Computed values

monoclinic PdPt$_3$Te$_4$ in #12 by LDA (remark: doubtful: it includes the strain energy of another functional's geometry) => E$_f$ -0.26 eV/atom